Calculated properties

Q: What does PBE give for GaN [P63/mmc, no. 194]?
A: The energy relative to the wurtzite structure is 607.9 meV/atom.

Q: What does LDA give for B1 AlN?
A: The energy relative to the wurtzite structure is 108.7 meV/atom.